Calculated properties

compound & symmetry & theory & result \\
\hline
monoclinic RbGeVTe3 & P2_1/m, No. 11 & r2SCAN+rVV10 & field gradient Vzz (Rb) -3.13 ×10²¹ V/m²; field gradient's asymmetry (Rb) 0.63; quadrupole coupling size (Rb) 10.1 MHz; highest NQR line (Rb) 5.38 MHz; field gradient Vzz (Ge) -7.62 ×10²¹ V/m²; field gradient's asymmetry (Ge) 0.14 \\
tetragonal Sr3CaMn2FeO10 & I4mm, No. 107 & r2SCAN+U & field gradient Vzz (Ca) 0.14 ×10²¹ V/m²; field gradient's asymmetry (Ca) 0.00; quadrupole coupling size (Ca) 0.134 MHz; highest NQR line (Ca) 0.029 MHz; field gradient Vzz (Fe) -1.12 ×10²¹ V/m²; field gradient's asymmetry (Fe) 0.00 \\